Computed values

## Na3AlBr6 (R3)
r²SCAN+rVV10 results
magnetization M: 0.00 μB per atom

## CsTe6Th2 (Amm2, no. 38)
PBE results
mean atomic volume: 39.3 Å3/atom

## INNa2O3 (P2/c, no. 13)
r2SCAN results
E_form: -1.11 eV atom⁻¹

## SiC: 4H-SiC with 3 C and 1 H added, and 1 Si removed, in charge state +1, structure 75eabe
PBEsol results
energy referenced to the starting point: -9.58 eV

## PrNiH2 (Cmcm), (010) surface
r2SCAN results
workfunction: 2.75 eV

## SnS2 (R-3m)
HSE06+D3 results
calculated smallest valence-to-conduction band separation at the same k-point: 2.52 eV
volumetric mass density: 4.65 g cm⁻³
energy above the lowest-energy combination of other phases: -81 meV atom⁻¹
experiment: SnS2 (CdI2 type (C6), P-3m1): smallest direct gap 2.88 eV (direct transition, optical absorption); SnS2 (α): density 4.5 g/cm³

## Br/Si3/H slab with sheet electron concentration ns = 4.5×10¹² cm⁻²
LDA (charged gate) results
Stark-effect gap shift ΔEg: 33 meV
gate electrode voltage: 0.0995 V
CET: 1.55 nm

## B4Ir5Sr2 (Fmmm, no. 69)
r2SCAN results
volumetric mass density: 12.34 g cm⁻³
energy above the lowest-energy combination of other phases: 13 meV atom⁻¹
crystal binding energy relative to isolated atoms: 6.46 eV atom⁻¹
N(EF): 0.37 per eV per atom